Formula  Space group  Functional  Result
Al2NiTa6  No. 189  r²SCAN  mean Bader basin volume (Ta) 17.8 Å³; mean Bader basin volume (Ni) 15.4 Å³; mean Bader basin volume (Al) 14.2 Å³
YAg2SbS4  P2/m  r²SCAN  mean Bader basin volume (Ag) 18.9 Å³; mean Bader basin volume (Y) 14.4 Å³; mean Bader basin volume (Sb) 19.8 Å³; mean Bader basin volume (S) 24.8 Å³